transition-state theory on optB88-vdW//r2SCAN+rVV10 run on a-HfO2 (6.7 OH/nm²), reaction O-H* + HfCpCl3 → O-HfCl3* + CpH (HfCpCl3 = trichloro(cyclopentadienyl)hafnium) at a full inhibitor layer of butanethiol (bound by BuSH + OH* → C4H9S* + H2O; 3.3 per nm²), less one molecule per cell,, cell footprint 1.19 nm², gas pressure set to 10 Pa (remark: not checked against measurements; one patch of a glass that a learned potential made; with estimated vibrations) finished: log₁₀ of the net reaction rate per surface site (s⁻¹) at 150 °C, side reactions ignored = -3.7, log₁₀ of the net reaction rate per surface site (s⁻¹) at 250 °C, side reactions ignored = -0.6, log₁₀ of the net reaction rate per surface site (s⁻¹) at 350 °C, side reactions ignored = -0.1
transition-state theory on rev-vdW-DF2//r2SCAN+rVV10 run on bare cubic TaN(100), distorted, reaction Hf(OiPr)4 → C12H27HfO4* + H* (by C-H scission, with the H going to the surface's N; Hf(OiPr)4 = tetraisopropoxohafnium), 1.54 nm² cell, gas at 10 Pa (remark: this method missed its lab check on sticking probabilities; a structure isn't fully relaxed; its electronic state is in doubt; the ideal slab's distortion is peculiar to this cell; the product can fall back, so it assumes a further step that takes 1 s; with estimated vibrations) finished: log₁₀ of the net reaction rate per surface site (s⁻¹) at 150 °C, side reactions ignored = -9.8, log₁₀ of the net reaction rate per surface site (s⁻¹) at 250 °C, side reactions ignored = -8.1, log₁₀ of the net reaction rate per surface site (s⁻¹) at 350 °C, side reactions ignored = -6.9, log₁₀ of the net reaction rate per surface site (s⁻¹) at 450 °C, side reactions ignored = -6.1
transition-state theory on r2SCAN+rVV10 run on pristine Ru(0001), reaction C6H17N2Si* → CH2* + C5H15N2Si* at a full inhibitor layer of bis(dimethylamino)dimethylsilane (bound by SiMe2(NMe2)2 → SiC6H17N2* + ½ H2; 1.9 per nm²), 1.57 nm² surface unit cell (remark: this method missed its lab check on layers' densities and losses; faster ways of decomposing weren't searched; the product can fall back, so it assumes a further step that takes 1 s; the products may lie far above their lowest places; with estimated vibrations) finished: log₁₀ of the net reaction rate per surface site (s⁻¹) at 150 °C, side reactions ignored = 6.0, log₁₀ of the net reaction rate per surface site (s⁻¹) at 250 °C, side reactions ignored = 4.8, log₁₀ of the net reaction rate per surface site (s⁻¹) at 350 °C, side reactions ignored = 3.9, log₁₀ of the net reaction rate per surface site (s⁻¹) at 450 °C, side reactions ignored = 3.3
transition-state theory on rev-vdW-DF2//r2SCAN+rVV10 run on pristine Cu(111), reaction [C4H9S]* + AlH3(NMe3) → [C4H9S]AlH3* + NMe3 (AlH3(NMe3) = trihydrido(trimethylamine)aluminium) at a full inhibitor layer of butanethiol (bound by BuSH → C4H9S* + ½ H2; 6.1 per nm²), cell footprint 1.48 nm², gas pressure set to 10 Pa (remark: not checked against measurements; a higher saddle may lie on the way; with estimated vibrations) finished: log₁₀ of the net reaction rate per surface site (s⁻¹) at 150 °C, side reactions ignored = -28.3, log₁₀ of the net reaction rate per surface site (s⁻¹) at 250 °C, side reactions ignored = -22.9, log₁₀ of the net reaction rate per surface site (s⁻¹) at 350 °C, side reactions ignored = -19.2
transition-state theory on rev-vdW-DF2//r2SCAN+rVV10 run on pristine W(110), reaction C6H5* + H2 → C6H6 + H* at a full inhibitor layer of C6H6 (bound by C6H6 → C6H5* + ½ H2; 2.7 per nm²), cell footprint 1.48 nm², gas pressure set to 10 Pa (remark: r2SCAN+rVV10 missed its lab check on layers' densities and losses; a lower path may exist; the loss may only thin the layer; the saddle may be that of another motion) finished: log₁₀ of the net reaction rate per surface site (s⁻¹) at 150 °C, side reactions ignored = -9.7, log₁₀ of the net reaction rate per surface site (s⁻¹) at 250 °C, side reactions ignored = -5.9, log₁₀ of the net reaction rate per surface site (s⁻¹) at 350 °C, side reactions ignored = -3.9, log₁₀ of the net reaction rate per surface site (s⁻¹) at 450 °C, side reactions ignored = -2.5
transition-state theory on rev-vdW-DF2//r2SCAN+rVV10 run on bare TiN(100) surface, reaction Ru(tmm)(CO)3 → Ru(tmm)(CO)2* + CO* (Ru(tmm)(CO)3 = tricarbonyl(trimethylenemethane)ruthenium) at a full inhibitor layer of butylsilane (bound by SiH3(nBu) → SiC4H11* + ½ H2; 5.6 per nm²), cell footprint 1.78 nm², gas pressure set to 10 Pa (remark: not checked against measurements; from a constrained structure, not a true saddle; its electronic state is in doubt; the final products' energy is unknown; with estimated vibrations) finished: log₁₀ of the net reaction rate per surface site (s⁻¹) at 150 °C, side reactions ignored = -69.1, log₁₀ of the net reaction rate per surface site (s⁻¹) at 250 °C, side reactions ignored = -56.4, log₁₀ of the net reaction rate per surface site (s⁻¹) at 350 °C, side reactions ignored = -47.7
transition-state theory on rev-vdW-DF2//r2SCAN+rVV10 run on methylated amorphous SiO2 (a model of SiOCH), with 2.8 Si-CH3 and 1.4 OH per nm², reaction O-H* + Cu(dmap)2 → O-Cu(dmap)* + Hdmap (Cu(dmap)2 = bis(1-dimethylamino-2-propoxo)copper), 1.45 nm² cell, gas at 10 Pa (remark: this method missed its lab check on sticking probabilities; one patch of a glass that a learned potential made; the slab may have a lower form) finished: log₁₀ of the net reaction rate per surface site (s⁻¹) at 150 °C, side reactions ignored = 3.7, log₁₀ of the net reaction rate per surface site (s⁻¹) at 250 °C, side reactions ignored = 3.7, log₁₀ of the net reaction rate per surface site (s⁻¹) at 350 °C, side reactions ignored = 3.2, log₁₀ of the net reaction rate per surface site (s⁻¹) at 450 °C, side reactions ignored = 2.5
transition-state theory on r2SCAN+rVV10 run on amorphous TiO2 slab with a coverage of 4.1 OH nm⁻², holding the O-Ru(PhEt)(Et-chd·H)* complex from addition of Ru(PhEt)(Et-chd) to O-H*, reaction Ru(PhEt)(Et-chd·H)* + H2 → Ru(Et-chd·H)(H2)* + PhEt (with the co-reactant's H-H bond parted), cell footprint 1.46 nm², gas pressure set to 10 Pa (remark: not checked against measurements; a lower path may exist; an approximate top, which may be no true saddle; one patch of a glass that a learned potential made; the precursor's own reaction is doubtful) finished: log₁₀ of the net reaction rate per surface site (s⁻¹) at 150 °C, side reactions ignored = -10.8, log₁₀ of the net reaction rate per surface site (s⁻¹) at 250 °C, side reactions ignored = -8.0, log₁₀ of the net reaction rate per surface site (s⁻¹) at 350 °C, side reactions ignored = -6.0, log₁₀ of the net reaction rate per surface site (s⁻¹) at 450 °C, side reactions ignored = -4.6
transition-state theory on r2SCAN+rVV10 run on pristine Co(0001), reaction C6H9* + H2 → hexyne + H* at a full inhibitor layer of 3-hexyne (bound by hexyne → C6H9* + ½ H2; 3.4 per nm²), cell footprint 1.47 nm², gas pressure set to 10 Pa (remark: this method missed its lab check on layers' densities and losses; a higher saddle may lie on the way; a lower path may exist; the loss may only thin the layer) finished: log₁₀ of the net reaction rate per surface site (s⁻¹) at 150 °C, side reactions ignored = -2.7, log₁₀ of the net reaction rate per surface site (s⁻¹) at 250 °C, side reactions ignored = -0.4, log₁₀ of the net reaction rate per surface site (s⁻¹) at 350 °C, side reactions ignored = 1.1, log₁₀ of the net reaction rate per surface site (s⁻¹) at 450 °C, side reactions ignored = 2.2
transition-state theory on HSE06-D3(BJ)//r2SCAN+rVV10 run on bare noncrystalline Al2O3, reaction Ru(dmbd)(CO)3 → Ru(dmbd)(CO)2* + CO (Ru(dmbd)(CO)3 = tricarbonyl(2,3-dimethylbutadiene)ruthenium), cell footprint 1.11 nm², gas pressure set to 10 Pa (remark: r2SCAN+rVV10 missed its lab check on sticking probabilities; one patch of a glass that a learned potential made) finished: log₁₀ of the net reaction rate per surface site (s⁻¹) at 150 °C, side reactions ignored = -3.3, log₁₀ of the net reaction rate per surface site (s⁻¹) at 250 °C, side reactions ignored = -3.0, log₁₀ of the net reaction rate per surface site (s⁻¹) at 350 °C, side reactions ignored = -2.8, log₁₀ of the net reaction rate per surface site (s⁻¹) at 450 °C, side reactions ignored = -2.7
transition-state theory on rev-vdW-DF2//r2SCAN+rVV10 run on bare TiC(100) surface, reaction [C4H9S]* + Hf(NMe2)4 → NMe2* + [C4H9S]Hf(NMe2)3 (Hf(NMe2)4 = tetrakis(dimethylamido)hafnium) at a full inhibitor layer of butanethiol (bound by BuSH → C4H9S* + H*; 2.5 per nm²), less one molecule per cell,, cell footprint 1.21 nm², gas pressure set to 10 Pa (remark: not checked against measurements; crowded by its periodic images; from a constrained structure, not a true saddle; the separated products may be too high; with estimated vibrations) finished: log₁₀ of the net reaction rate per surface site (s⁻¹) at 150 °C, side reactions ignored = -9.9, log₁₀ of the net reaction rate per surface site (s⁻¹) at 250 °C, side reactions ignored = -5.4, log₁₀ of the net reaction rate per surface site (s⁻¹) at 350 °C, side reactions ignored = -4.1
transition-state theory on r2SCAN+rVV10 run on disordered RuO2 on Ru(0001) with an OH density of 3.8 nm⁻² (ruthenium native-oxide model), reaction O-H* + Ru(EtCp)2 → O-Ru(EtCp)* + EtCpH (Ru(EtCp)2 = bis(ethylcyclopentadienyl)ruthenium), cell footprint 1.57 nm², gas pressure set to 10 Pa (remark: this method missed its lab check on sticking probabilities; a by-product's leaving isn't counted; a lower path may exist; an upper limit; one patch of a glass that a learned potential made; the product can fall back, so it assumes a further step that takes 1 s; with estimated vibrations) finished: log₁₀ of the net reaction rate per surface site (s⁻¹) at 150 °C, side reactions ignored = -8.8, log₁₀ of the net reaction rate per surface site (s⁻¹) at 250 °C, side reactions ignored = -6.5, log₁₀ of the net reaction rate per surface site (s⁻¹) at 350 °C, side reactions ignored = -5.3, log₁₀ of the net reaction rate per surface site (s⁻¹) at 450 °C, side reactions ignored = -4.4
transition-state theory on ωB97M-V//r2SCAN+rVV10 run on Si(100)-(2×1) surface with one OH and one H per dimer and all OH groups aligned on one side of the row, reaction O-H* + RuCp2 → O-Ru(C5H5)* + CpH (RuCp2 = bis(cyclopentadienyl)ruthenium), cell footprint 1.18 nm², gas pressure set to 10 Pa (remark: r2SCAN+rVV10 missed its lab check on sticking probabilities; an upper limit; with estimated vibrations) finished: log₁₀ of the net reaction rate per surface site (s⁻¹) at 150 °C, side reactions ignored = -20.2, log₁₀ of the net reaction rate per surface site (s⁻¹) at 250 °C, side reactions ignored = -16.2, log₁₀ of the net reaction rate per surface site (s⁻¹) at 350 °C, side reactions ignored = -13.6, log₁₀ of the net reaction rate per surface site (s⁻¹) at 450 °C, side reactions ignored = -11.7
transition-state theory on r2SCAN+rVV10 run on β-Si3N4(0001) with 6.0 OH and 6.0 NH per nm², carrying the product of O-H* + Mo(MeCp)(CO)2(NO) → O-Mo(CO)2(NO)* + MeCpH, reaction Mo(CO)2(NO)* + H2 → Mo(CO)(NO)(H2)* + CO, cell footprint 1.50 nm², gas pressure set to 10 Pa (remark: not checked against measurements; a higher saddle may lie on the way; the precursor's own reaction is doubtful; the saddle may be that of another motion; the slab has a lower form) finished: log₁₀ of the net reaction rate per surface site (s⁻¹) at 150 °C, side reactions ignored = -10.1, log₁₀ of the net reaction rate per surface site (s⁻¹) at 250 °C, side reactions ignored = -7.4, log₁₀ of the net reaction rate per surface site (s⁻¹) at 350 °C, side reactions ignored = -5.6, log₁₀ of the net reaction rate per surface site (s⁻¹) at 450 °C, side reactions ignored = -4.2
transition-state theory on rev-vdW-DF2//r2SCAN+rVV10 run on amorphous MoO3 with 4.1 OH per nm² (a model of molybdenum's native oxide), reaction O-H* + Ru(tmm)(CO)3 → O-Ru(CO)3(tmm·H)* (Ru(tmm)(CO)3 = tricarbonyl(trimethylenemethane)ruthenium) at a full inhibitor layer of butylphosphonic acid (bound by BuPO3H2 + OH* → PC4H10O3* + H2O; 3.4 per nm²), less one molecule per cell,, 1.46 nm² cell, gas at 10 Pa (remark: not checked against measurements; a structure isn't fully relaxed; from a constrained structure, not a true saddle; one patch of a glass that a learned potential made; the product can fall back, so it assumes a further step that takes 1 s; the reference layer relaxed to a lower form; with estimated vibrations) finished: log₁₀ of the net reaction rate per surface site (s⁻¹) at 150 °C, side reactions ignored = -28.1, log₁₀ of the net reaction rate per surface site (s⁻¹) at 250 °C, side reactions ignored = -25.3, log₁₀ of the net reaction rate per surface site (s⁻¹) at 350 °C, side reactions ignored = -23.3
transition-state theory on r2SCAN+rVV10 run on pristine Mo(110), reaction Si(OH)(OtBu)3 → Si(OH)(OtBu)2* + OtBu* (Si(OH)(OtBu)3 = tris(tert-butoxy)(hydroxy)silane) at a full inhibitor layer of aniline (bound by aniline → C6H6N* + ½ H2; 2.6 per nm²), cell footprint 1.54 nm², gas pressure set to 10 Pa (remark: not checked against measurements; from a constrained structure, not a true saddle; the final products' energy is unknown; with estimated vibrations) finished: log₁₀ of the net reaction rate per surface site (s⁻¹) at 150 °C, side reactions ignored = -52.8, log₁₀ of the net reaction rate per surface site (s⁻¹) at 250 °C, side reactions ignored = -43.5, log₁₀ of the net reaction rate per surface site (s⁻¹) at 350 °C, side reactions ignored = -37.1
transition-state theory on optB88-vdW//r2SCAN+rVV10 run on bare NiAl(110), reaction HfCp(NMe2)3 → Hf(C5H5)(NMe2)2* + NMe2* (HfCp(NMe2)3 = (cyclopentadienyl)tris(dimethylamido)hafnium), 0.92 nm² cell, gas at 10 Pa (remark: r2SCAN+rVV10 missed its lab check on sticking probabilities; crowded by its periodic images; the product can fall back, so it assumes a further step that takes 1 s; the saddle may be that of another motion) finished: log₁₀ of the net reaction rate per surface site (s⁻¹) at 150 °C, side reactions ignored = -8.0, log₁₀ of the net reaction rate per surface site (s⁻¹) at 250 °C, side reactions ignored = -10.1, log₁₀ of the net reaction rate per surface site (s⁻¹) at 350 °C, side reactions ignored = -11.5, log₁₀ of the net reaction rate per surface site (s⁻¹) at 450 °C, side reactions ignored = -12.5
transition-state theory on HSE06-D3(BJ)//r2SCAN+rVV10 run on hydroxylated (0001) face of hexagonal wurtzite ZnO with OH in bridging positions at 5.6 groups per nm², reaction [C6H5N]H* + Hf(NMe2)4 → [C6H5N]Hf(NMe2)3* + HNMe2 (Hf(NMe2)4 = tetrakis(dimethylamido)hafnium) at a full inhibitor layer of aniline (bound by aniline + OH* → C6H6N* + H2O; 4.9 per nm²), cell footprint 1.44 nm², gas pressure set to 10 Pa (remark: not checked against measurements; from a constrained structure, not a true saddle; the final products' energy is unknown; the polar slab has an unscreened field; with estimated vibrations) finished: log₁₀ of the net reaction rate per surface site (s⁻¹) at 150 °C, side reactions ignored = -91.9, log₁₀ of the net reaction rate per surface site (s⁻¹) at 250 °C, side reactions ignored = -75.8, log₁₀ of the net reaction rate per surface site (s⁻¹) at 350 °C, side reactions ignored = -64.8
transition-state theory on rev-vdW-DF2//r2SCAN+rVV10 run on wurtzite-type CoO(0001) surface with a bridging OH coverage of 5.7 nm⁻² (model of the native oxide of Co), reaction Mo(PhEt)2 → Mo(PhEt)* + PhEt (Mo(PhEt)2 = bis(ethylbenzene)molybdenum), cell footprint 1.40 nm², gas pressure set to 10 Pa (remark: this method missed its lab check on sticking probabilities; a lower path may exist; this method nearly closes the oxide's gap) finished: log₁₀ of the net reaction rate per surface site (s⁻¹) at 150 °C, side reactions ignored = -0.9, log₁₀ of the net reaction rate per surface site (s⁻¹) at 250 °C, side reactions ignored = -1.0, log₁₀ of the net reaction rate per surface site (s⁻¹) at 350 °C, side reactions ignored = -1.0, log₁₀ of the net reaction rate per surface site (s⁻¹) at 450 °C, side reactions ignored = -1.0